oxygen vacancy with incorporated hydrogen near the interface between amorphous HfO₂ and the amorphous InGaZn₄O₇ beneath it, in the amorphous InGaZn₄O₇, 1.8 Å away from interface 1; DFT (r2SCAN) (remark: one site in one model; a lower structure may be missing; the passivant doesn't stay bonded at the defect; binding against interstitial H probably comes from the glass's unlike sites, not an attraction; not checked against measurements); H dissociation energy to interstitial H 5.8 Å into a-InGaZn₄O₇, EF at mid-gap of a-InGaZn₄O₇: 0.32 eV